{"formula": "MnCrB3(131) slab", "sg": "Cmcm", "xc": "r2SCAN meta-GGA", "E_vac − EF [eV]": 4.90}
{"formula": "pyrite-type CdS2", "sg": "Pa-3", "xc": "strained cells' stresses (r2SCAN)", "longitudinal elastic modulus (AMSET input) [GPa]": 102}
{"formula": "rubidium pentafluoroantimonate", "sg": "Cmcm", "xc": "HSE06, of the electrons alone, at long wavelengths", "birefringence": 0.047, "refractive index": 1.476}
{"formula": "SnY4N3", "sg": "P63/mmc", "xc": "HSE06 hybrid DFT", "theoretical VBM–CBM gap [eV]": 0.00}
{"formula": "GeVO4", "sg": "I41md", "xc": "HSE06 hybrid DFT", "theoretical VBM–CBM gap [eV]": 2.88}
{"formula": "Sc3Ho2Se6", "sg": "C2/m", "xc": "r2SCAN meta-GGA", "r2SCAN plasma frequency [eV]": 4.00, "r2SCAN square-wire resistivity ρ (w = 8 nm, T = 300 K) [micro-ohm cm]": 53.9, "r2SCAN electron-phonon resistivity at 77 K in the Ziman approximation [micro-ohm cm]": 5.50, "Drude relaxation time at 300 K (r2SCAN) [fs]": 8.9, "phonon-limited (1/ρ)(dρ/dT) at T = 300 K from r2SCAN [% per K]": 0.360, "resistivity ratio of the least conductive to the most conductive direction at the r2SCAN level": 1.38}
{"formula": "TiGeSi", "sg": "Cmcm", "xc": "r2SCAN meta-GGA", "crystal density [g/cm³]": 5.43, "E_hull (compound itself excluded from the hull) [meV per atom]": 56, "cohesive energy [eV atom⁻¹]": 4.89, "density of states at the Fermi level [per eV per atom]": 0.23}
{"formula": "IrTiO4", "sg": "Cmmm", "xc": "r2SCAN meta-GGA", "crystal density [g/cm³]": 7.94, "E_hull (compound itself excluded from the hull) [meV per atom]": 72, "cohesive energy [eV atom⁻¹]": 5.93, "density of states at the Fermi level [per eV per atom]": 0.38}
{"formula": "CaNb2O6", "sg": "Pc", "xc": "r2SCAN+U", "crystal density [g/cm³]": 4.52, "E_hull (compound itself excluded from the hull) [meV per atom]": 50, "expt.": "CaNb2O6 (Pbcn): density 4.72 g/cm³"}
{"formula": "AgPS", "sg": "Pnma", "case": "start: r²SCAN", "xc": "GW (G0W0 from r2SCAN)", "theoretical VBM–CBM gap [eV]": 0.96}
{"formula": "chalcopyrite CuBSe2", "xc": "rev-vdW-DF2", "cell volume per atom [Å^3/atom]": 17.1}
{"formula": "Sn2Ga2Ca3GeO12(110) slab", "sg": "I41/acd", "xc": "r2SCAN meta-GGA", "surface energy γ [J m-2]": 2.01}